Computed values

Formula, Space group, Case, Functional, Remark, Result
rhombohedral SnInAu(10-11), #166, 8.0 Å thick film, PBE+D3, -, work function φ 4.10 eV
orthorhombic SnNi(100), #62, 8.8 Å thick film, DFT (PBEsol), -, work function φ 4.49 eV
monoclinic CdMgCl4, #13, -, GLLB-SC, doubtful, hole effective mass (harmonic mean over directions) 2.734 m_0
TiNiSi2, P4/mmm, -, WC, -, density of states N(E) averaged over approximately E_F ± 0.4 eV 0.515 states/eV per atom